Simulation summary

| Compound | System | Functional | Remark | Shortest C-Ti bond length between adsorbate and surface [Å] |
|---|---|---|---|---|
| 1,3-dimethylimidazol-2-ylidene adsorbed on TiN(111), with a full layer of O in the places of the next N | undissociated, 1.08 molecules/nm² | rev-vdW-DF2 | an idealized termination; a bond of the surface opens | 2.16 |